Within r²SCAN, C$_6$Ti$_5$V (C2/m) is found to have a density of states within about 0.4 eV of the Fermi level of 0.238 states/eV per atom.
Fe3Au8 (C2/m) was studied in r²SCAN, where its density of states within about 0.4 eV of the Fermi level equals 0.518 states/eV per atom, its spin polarisation near the Fermi level equals -49.31 %, its shear modulus (Hill average) equals 31.99 GPa, its Young's modulus (Hill average) equals 89.76 GPa, its largest spin moment on one atom equals 3.425 μB and its Poisson's ratio (Hill average) equals 0.403.